Simulation summary

[PBEsol] cubic Rh3Cr in Pm-3m, +2% (001) biaxial strain: volume = 13.4 Å³ per atom